PBE predicts that antifluorite Rb2S has a lowest Γ-point phonon frequency excluding acoustic modes (imaginary reported as negative) of 80.35 cm-1 and an average high-frequency dielectric constant of 3.187.
CHGNet 0.3.0 (machine-learned potential) gives the W-Mo compound WMo [Cmmm] (+3% biaxial strain in the (010) plane) a lowest Γ-point phonon frequency excluding acoustic modes (imaginary reported as negative) of 59.84 cm-1.
rev-vdW-DF2 predicts that zinc tin oxide (ZnSnO2) [P4/nmm] has a lowest Γ-point phonon frequency excluding acoustic modes (imaginary reported as negative) of -134.7 cm-1.
WC gives an ultrathin sheet of CO2Sn2 (+3% biaxial strain in its plane) a lowest Γ-point phonon frequency excluding acoustic modes (imaginary reported as negative) of 112.5 cm-1.
PBEsol gives Al2AsSb [P-4m2] a lowest Γ-point phonon frequency excluding acoustic modes (imaginary reported as negative) of 73.59 cm-1.
MACE-MPA-0 (machine-learned potential) predicts that MoO6S [P4212] has a lowest Γ-point phonon frequency excluding acoustic modes (imaginary reported as negative) of -548.6 cm-1.
PBE gives sodium lithium bismuth sulfide (NaLi2Bi3S6) [C2/m] (+1.5% biaxial strain in the (010) plane) a lowest Γ-point phonon frequency excluding acoustic modes (imaginary reported as negative) of -79.09 cm-1, an average high-frequency dielectric constant of 8.937 and a directionally averaged long-wavelength refractive index of 2.990.
r2SCAN+rVV10 predicts that 1T-TaSe2 [P-3m1] has a lowest Γ-point phonon frequency excluding acoustic modes (imaginary reported as negative) of 149.6 cm-1.
MACE-MPA-0 (machine-learned potential) predicts that C4PbSi3 [P3m1] has a lowest Γ-point phonon frequency excluding acoustic modes (imaginary reported as negative) of 91.48 cm-1.
MACE-MPA-0 (machine-learned potential) predicts that L10 AuAg [P4/mmm] (-1.5% uniaxial strain along [100]) has a lowest Γ-point phonon frequency excluding acoustic modes (imaginary reported as negative) of 84.18 cm-1.
PW91 predicts that wurtzite BP [P63mc] has a lowest Γ-point phonon frequency excluding acoustic modes (imaginary reported as negative) of 216.7 cm-1.
rev-vdW-DF2 gives tungsten rhenium telluride (WReTe4) [P-6m2] a lowest Γ-point phonon frequency excluding acoustic modes (imaginary reported as negative) of 23.38 cm-1.